Simulation summary

With r²SCAN, we obtain for NiPt3Al4 in #146 a reflectance trough wavelength of 540 nm and a reflectance at the dip of 44 %. Calculations on Y4P3 in #166 with r2SCAN+rVV10 yield a reflectance trough wavelength of 570 nm and a reflectance at the dip of 21 %. With r²SCAN, we obtain for VWCr in #107 a reflectance trough wavelength of 610 nm and a reflectance at the dip of 57 %. With r²SCAN, we obtain for Mg2IrZn6 in #136 a reflectance trough wavelength of 430 nm and a reflectance at the dip of 58 %. Calculations on La2MgSnN in P4/mmm with r²SCAN yield a reflectance trough wavelength of 500 nm and a reflectance at the dip of 42 %. Calculations on Mg2Ag3Ga2 in #12 with r²SCAN yield a reflectance trough wavelength of 650 nm and a reflectance at the dip of 60 %. Calculations on Mg6PtAu2 in Immm with r²SCAN yield a reflectance trough wavelength of 550 nm and a reflectance at the dip of 75 %. With r²SCAN, we obtain for ScTaRu2 in #225 a reflectance trough wavelength of 570 nm and a reflectance at the dip of 49 %.